PdPtGeSi (P2_1/m), (100) biaxial strain, ε = -1% | r2SCAN | longest distance from Si to its first shell of neighbours: 2.582 Å | strain normal to the (100) plane: 1.045 %